First-principles data

With RPBE, we obtain for TiTaAlC (space group P-3m1, No. 164) (P-3m1 ordering, 17% unlike pairs) (remark: doubtful: it includes the strain energy of another functional's geometry) an energy measured from that of the P-3m1 ordering with an unlike-pair fraction of 0% of -14.45 meV/atom.